Computed values

a-InGaZnO$_{4}$ cooled at a rate of 270 × 10¹² K/s, O atom (of a hydroxyl; neighbours Ga at 1.90 Å (which has 4 O), In at 2.30 Å (6 O); H at 0.971 Å; 0.97 Å from the defect) at interstitial H (charge -1; as a hydroxyl; nearest metals Ga at 2.4 Å, In at 2.6 Å, In at 2.6 Å, Zn at 3.0 Å and Ga at 3.2 Å) by HSE06 ΔSCF on r2SCAN geometries (remark: a learned potential made the glass; it may ionize in a larger cell; metals trap two of the electrons, and in HSE06 such forms are almost never as stable as charge +1; includes a lasting rearrangement of the glass; without the cell's charged background, about 0.2 eV higher per unit of positive charge) -> O 1s core-level binding energy shift relative to the O average in the defect-free film 1.50 eV
unmodified ruthenium (0001), ordered monolayer of the amine C6H7N (R-NH2 → RNH2*, R = phenyl), 4.54 molecules/nm², 2 per cell by rev-vdW-DF2 (remark: not every molecule is bonded to the surface) -> mean number of adsorbate–substrate bonds 0.5 per molecule, length of the bond between the molecule's nitrogen atom and the surface ruthenium atom 2.22 Å
α-cristobalite SiO$_{2}$(101) surface with 2.4 OSi(CH3)3 and 2.4 OH groups per nm², C atom (in a molecule with no bond to the surface; bonded to H and 2 C; one of 3 alike) of intact adsorbed pyridine, adsorbed at an areal density of 0.61/nm² by r2SCAN ΔSCF on r2SCAN+rVV10 geometries (remark: not checked against measurements; one of several forms of this termination) -> core-level C 1s binding-energy shift (relative to C bonded to H and 2 C in gaseous pyridine, 1.39 and 1.39 Å from its heavy neighbours) -0.23 eV, initial-state part of the C 1s shift (relative to C bonded to H and 2 C in gaseous pyridine, 1.39 and 1.39 Å from its heavy neighbours) 0.62 eV, final-state (screening) part of the C 1s shift (relative to C bonded to H and 2 C in gaseous pyridine, 1.39 and 1.39 Å from its heavy neighbours) -0.85 eV